Calculated properties

MnFe6In4TiO18 [P2_12_12] by r2SCAN+U, by a search for non-collinear orders => total magnetic moment allowing for noncollinear order 2.71 μB per formula unit
Th2W2O7 [Fd-3m] by r2SCAN+U, by a search for non-collinear orders => total magnetic moment allowing for noncollinear order 0.00 μB per formula unit
La2Re2O7 [Fd-3m] by r2SCAN, by a search for non-collinear orders => total magnetic moment allowing for noncollinear order 0.00 μB per formula unit
LaCu3AlTc3O12 [R-3] by r2SCAN+U, by a search for non-collinear orders => total magnetic moment allowing for noncollinear order 2.04 μB per formula unit
MnFe3In2O9 [Cmcm] by r2SCAN+U+rVV10, by a search for non-collinear orders => total magnetic moment allowing for noncollinear order 3.02 μB per formula unit
IrTeO6 [R-3] by r2SCAN, by a search for non-collinear orders => total magnetic moment allowing for noncollinear order 0.00 μB per formula unit
Li8Mn3Hf4O15 [Cm] by r2SCAN+U, by a search for non-collinear orders => total magnetic moment allowing for noncollinear order 0.00 μB per formula unit
RhMo3O12 [P1] by r2SCAN+U, by a search for non-collinear orders => total magnetic moment allowing for noncollinear order 0.00 μB per formula unit